Q: What does DD-PBE0 on HSE06 geometries give for a defect pair of an arsenic vacancy defect and silicon at the arsenic position in ZB GaAs (charge -1, spin 1/2, about C1 symmetry, nucleus: Ga with 4 As at 2.44 to 2.46 Å, 4.12 Å from the atom with the most spin) (remark: this charge is never the stable one)?
A: The Voronoi spin population of the atom is 0.027 electrons.

Q: What does r2SCAN on HSE06 geometries give for Cl on O's site next to a vacancy of O in monoclinic ZrO2 [P21/c] (charge 0, spin 1/2, on the O site with 3 Zr at a mean 2.09 Å and the O site with 3 Zr at a mean 2.09 Å, about C1 symmetry, nucleus: Zr with 6 O at 2.03 to 2.32 Å and 1 Cl at 2.47 Å, 4.59 Å from the atom with the most spin)?
A: The Voronoi spin population of the atom is 0.008 electrons.